formula	case	method	remark	segregation energy from a substitutional site in bulk Cu (negative if bound) (most stable site) [eV]
Ar at the coincidence interface of Cu(111) with bcc Ta(110)	one solute atom per 0.78 nm², matched at 14:10 surface cells, rotated by 10.2°, Ta strained by 3.1% and -2.7%	DFT-PBEsol	not checked against measurements; an idealized interface, with no sites tried inside the Ta	-0.51
platinum at the coincidence-lattice interface of copper (111) with the titanium-terminated (111) face of TiN	one solute atom per 0.66 nm², matched at 4:3 surface cells, rotated by 30°, TiN strained by -2.4% and -2.4%	RPBE	not checked against measurements; an idealized interface, with no sites tried inside the TiN	-0.47